- gas-phase proton-transfer reaction GeH4 + (CH3)3CNH2 → GeH3NHC(CH3)3 + H2: ωB97X-D3(BJ) Ge-N distance (new bond in the first product) 1.84 Å, Ge-N Mayer bond order (new bond in the first product) 1.03, Hirshfeld charge on the Ge in the first product 0.32 e, H-H distance (new bond in the second product) 0.76 Å, H-H Mayer bond order (new bond in the second product) 1.00